Computed values

YAl3P2N2 in No. 8 by PBE => volume per atom 16.7 Å³ per atom
1T-hafnium diselenide, nanosheet, 2-layer stack by LDA => cleavage energy 0.23 J m⁻²